AsFeP (Pmn21, orthorhombic), temperature: 900, bands: hse06, carriers: holes, doping: 19
functional: strained cells' stresses (r2SCAN)
longitudinal modulus, as AMSET was given it: 361 GPa

Mg3Sb4Zn (P21, monoclinic), temperature: 300, bands: hse06, carriers: electrons, doping: 19
functional: strained cells' stresses (r2SCAN+rVV10)
longitudinal modulus, as AMSET was given it: 73 GPa

As2Te3 (Pnn2, orthorhombic), temperature: 300, bands: hse06, carriers: holes, doping: 19
functional: strained cells' stresses (r2SCAN+rVV10)
longitudinal modulus, as AMSET was given it: 37 GPa

Cd2MgO4Zn (Imma, orthorhombic)
functional: strained cells' stresses (r2SCAN)
longitudinal modulus, as AMSET was given it: 247 GPa

SSe5 (C2, monoclinic), temperature: 600, bands: hse06, carriers: holes, doping: 19
functional: strained cells' stresses (r2SCAN)
longitudinal modulus, as AMSET was given it: 23 GPa

Cu3S2Se2Ta (Cmm2, orthorhombic), temperature: 600, bands: hse06, carriers: holes, doping: 19
functional: strained cells' stresses (r2SCAN)
longitudinal modulus, as AMSET was given it: 75 GPa

Pt5S4Se (P42/m, tetragonal), temperature: 600, bands: hse06, carriers: holes, doping: 19
functional: strained cells' stresses (r2SCAN)
longitudinal modulus, as AMSET was given it: 183 GPa

Ga3Te2Se (Cmcm), temperature: 900, bands: hse06, carriers: electrons, doping: 19
functional: strained cells' stresses (r2SCAN+rVV10)
longitudinal modulus, as AMSET was given it: 50 GPa